DFT results

MS0 gives a neutral sulfur monovacancy (site 2 of 3) in monoclinic Zn2SSe (Pm, No. 6) (24-atom cell, from the pure elements) (remark: doubtful: it includes the strain energy of another functional's geometry) a defect formation energy of 3.90 eV.

r2SCAN+rVV10 predicts that a neutral La interstitial in La2MoO6 (P21/c) (36-atom cell, from the pure elements) (remark: doubtful: it includes the strain energy of another functional's geometry) has a defect formation energy of -3.94 eV.

GGA-PBEsol predicts that a neutral oxygen monovacancy (next to 1 Pt and 2 Sn) in a sheet of SnPt2O6 (27-atom cell, from the pure elements) has a defect formation energy of 3.28 eV.

GGA-PBEsol predicts that a neutral sulfur monovacancy (site 3 of 3) in triclinic BaCu2GeS3Se (P1, No. 1) (32-atom cell, from the pure elements) has a defect formation energy of 1.66 eV.

HSE predicts that a neutral Al-on-Ge antisite in GeAl2O4 (Ama2) (42-atom cell, from the pure elements) has a defect formation energy of -1.38 eV.

HSE gives a neutral arsenic monovacancy (site 2 of 2) in monoclinic In3PAs2 (P2_1, No. 4) (24-atom cell, from the pure elements) (remark: doubtful: it includes the strain energy of another functional's geometry) a defect formation energy of 2.80 eV.

BEEF-vdW predicts that a neutral calcium monovacancy (site 2 of 3) in tetragonal Ca5Pd4Au (P4/mmm, No. 123) (40-atom cell, from the pure elements) (remark: doubtful: it includes the strain energy of another functional's geometry) has a defect formation energy of 2.45 eV.

MACE-MPA-0+D3(BJ) (machine-learned potential) predicts that a neutral bismuth monovacancy (8-fold site) in tetragonal Bi3O4Br (P4/mmm, No. 123) (32-atom cell, from the pure elements) has a defect formation energy of 5.95 eV.

GGA-PBEsol gives a neutral phosphorus monovacancy in monoclinic Mo4As3P (Pm, No. 6) (32-atom cell, from the pure elements) a defect formation energy of 3.81 eV.

GGA-PBEsol gives neutral gold on the potassium site in monoclinic Cs3KAu2P2 (Pm, No. 6) (32-atom cell, from the pure elements) a defect formation energy of 1.18 eV.

r²SCAN predicts that neutral platinum on the silicon site in tetragonal PtGaSi (P4/nmm, No. 129) (24-atom cell, from the pure elements) has a defect formation energy of 0.87 eV.

GGA-PBEsol gives a neutral niobium monovacancy in tetragonal Hf4NbN4 (I4/m, No. 87) (36-atom cell, from the pure elements) a defect formation energy of 2.22 eV.

MACE-MPA-0 (machine-learned potential) predicts that a neutral gallium monovacancy (next to 2 As and 2 P) in orthorhombic In2Ga2P3As (Amm2, No. 38) (32-atom cell, from the pure elements) has a defect formation energy of 2.50 eV.

GGA-PBEsol gives a neutral Pt vacancy (14-fold site) in Sc5IrPt4 (P4/mmm) (40-atom cell, from the pure elements) a defect formation energy of 2.39 eV.

SOGGA11 predicts that a neutral platinum monovacancy in triclinic Pt2Pd8Sn (P-1, No. 2) (33-atom cell, from the pure elements) (remark: doubtful: it includes the strain energy of another functional's geometry) has a defect formation energy of 1.22 eV.

r²SCAN predicts that a neutral lanthanum monovacancy (14-fold site) in orthorhombic La5Si3O (Fmmm, No. 69) (36-atom cell, from the pure elements) has a defect formation energy of 0.79 eV.